Simulation summary

cubic ruthenium monosilicide in Pm-3m, Al on the Si site; RPBE + defect scattering theory (remark: not checked against measurements; may not be converged with the cell's size); dilute-limit defect resistivity per at.%: 0.623 μΩ cm per at.%
triclinic ordered GeSe0.75S0.25 in P-1, Al in an interstitial position, an ordered alloy, in the growth that favours it most, with chemical potentials relative to the elements of -2.25 eV for Al; r2SCAN+rVV10 with HSE06 band edges (remark: a lower state may be missing; not checked against measurements); E_form at the VBM (q = +3): 1.30 eV; E_form at the VBM (q = +1): 2.09 eV; defect formation energy at mid-gap: 2.82 eV
gaseous HC3N, name: cyanoacetylene; ωB97M-V without VV10//ωB97X-D3(BJ); permanent electric dipole moment: 3.87 D; orientationally averaged static electronic polarizability: 5.96 Å^3
gas-phase reaction TaCl4(NH2) → TaCl4 + NH2; ωB97M-V//PBE0-D3(BJ) (remark: not checked against measurements); DH_298 (bond dissociation enthalpy): 346.3 kJ/mol; Δ_rG (298 K, 1 bar): 295 kJ/mol; Δ_rG (500 K, 1 bar): 262 kJ/mol; Δ_rG (700 K, 1 bar): 229 kJ/mol
amorphous In-Ga-Zn oxide (In:Ga:Zn = 1:1:2), O atom (bonded to 3 In and 1 Zn at 1.97 to 2.22 Å), defect-free, quenched sample 4; LAK on r2SCAN geometries (remark: such values missed their lab check; a learned potential made the glass); C_Q(¹⁷O): -2.81 MHz
CH2CC(ads) → CH2(ads) + C2(ads) on hexagonal MoSi2(10-11) (Si termination); optB88-vdW//rev-vdW-DF2 (remark: the same calculation in rev-vdW-DF2 missed its lab check; the surface itself rearranges; the barrier may be too low, as DFT didn't follow the whole path); activation energy from the adsorbed reactant: 0.97 eV
H–Si(111) (one H on each surface Si), ordered monolayer of the alkene C8H8 (Si-H* + R-CH=CH2 → Si-CH2CH2R*, R = phenyl), 3.13 molecules per nm², 2 per cell; r2SCAN+rVV10 on rev-vdW-DF2 geometries (remark: this kind of calculation missed its lab check; such changes were mostly too negative); work function shift relative to the uncoated surface, from the vacuum potential step in the absence of band bending: -0.41 eV
amorphous Al2O3 with 7.2 OH per nm², MoCl5 adsorbed on a full inhibitor layer of 1-octanethiol (bound by OctSH + OH* → C8H17S* + H2O; 4.5 per nm²), less one molecule per cell,, 1.11 nm² cell; r2SCAN+rVV10 (remark: one patch of a glass that a learned potential made; the slab has a lower form); nearest-neighbor distance from the molecule's Mo to inhibitor S: 2.41 angstrom; Δz of the precursor's Mo from the undisturbed layer's top heavy atom, positive above it: -5.8 angstrom; net molecular charge in the adsorbed state (Bader partitioning): -0.50 e
a-InGaZnO (In:Ga:Zn = 2:1:3), O atom (bonded to 1 In and 2 Zn; 3.30 Å from the defect) at an O vacancy holding one H (charge +1; as H on metal; the missing O was bonded to 1 In, 2 Ga and 1 Zn; nearest metals Ga at 1.8 Å, Zn at 2.0 Å, Ga at 2.3 Å, In at 2.6 Å and In at 3.3 Å); r2SCAN (remark: such values missed their lab check; a learned potential made the glass); C_Q(¹⁷O): 5.47 MHz; EFG asymmetry parameter η: 0.31
Ir in Fm-3m, randomly placed interstitial O atoms, 5.8 per 100 lattice sites; r2SCAN on PBEsol geometries; approximate Ir share of the projected DOS at the Fermi level: 99 %; approximate O share of the projected DOS at the Fermi level: 1 %
O_i defect in amorphous In-Ga-Zn oxide, cation ratio In:Ga:Zn = 1:4:1, at a site where it rests at charge 0 as a peroxide ion, with O bonded to Zn at 1.96 Å, Ga at 2.08 Å, and O bonded to Ga at 1.88 Å, Zn at 2.08 Å, Fermi level at the conduction band minimum, against ½O2; HISS (remark: a learned potential made the glass; not checked against measurements, and a related check on crystals missed; one site in one model); formation energy in charge state 0: 0.56 eV; formation energy in charge state -2: -1.88 eV
germanium, H in an interstitial position, charge -1, no free-carrier scattering; r2SCAN + T-matrix and Boltzmann transport (remark: this method missed its lab check on dopants that give free carriers); threshold defect concentration (10% decrease in lattice thermal conductivity κ_lat, 300 K): 2.3e+19 cm^-3; threshold defect concentration (50% decrease in lattice thermal conductivity κ_lat, 300 K): 4.2e+20 cm^-3